With PET-OMAD-S (machine-learned potential), we obtain for orthorhombic ZrAg$_2$BaTe$_4$ (Cmm2, #35) (+1% [010] uniaxial strain) a volume of 33.3 Å³ per atom.